Calculated properties

Within r2SCAN, the Al impurity in a Σ13 [001](510) symmetric tilt boundary of BCC Mo (substituted for Mo, areal solute concentration 1.32 atoms/nm²) is found to have a minimum Al–Mo separation of 2.56 Å, a Bader charge of the Al solute of 1.22 e and an increase in normal expansion over the pure, solute-free grain boundary of -0.03 Å.